* 4H-SiC [P63mc], F on C's site next to vanadium (V, which isn't a vacancy) on Si's site, 4H polytype, charge -1, spin 3/2, on the hexagonal site of Si and the quasi-cubic site of C, about Cs symmetry, nucleus: C with 4 Si at 1.88 to 1.93 Å, 3.45 Å from the atom with the most spin, mean of 2 alike: r²SCAN on HSE06 geometries (remark: in a test radical the isotropic part was over 25% off the all-electron value) A_iso(¹³C) 13.6 MHz, axial component b of the carbon-13 hyperfine tensor (A∥ = a + 2b) 1.52 MHz
* C [Fd-3m], Ge on C's site next to a vacancy of C, charge 0, spin 1, about D3d symmetry, nucleus: C with 4 C at 1.53 to 1.56 Å, 1.53 Å from the atom with the most spin, mean of 6 alike: HSE A_iso(¹³C) -4.49 MHz, axial component b of the carbon-13 hyperfine tensor (A∥ = a + 2b) 0.45 MHz, site spin magnetisation (Voronoi-cell integration) -0.002 electrons, PAW-sphere s spin population of the atom -0.001 electrons, p contribution to the site's PAW-sphere spin magnetisation -0.004 electrons